crystal	symmetry	case	method	VBM depth below vacuum [eV]
(11-20)-oriented Ce2N2Se surface	P-3m1	3.9 Å slab	HSE12	5.24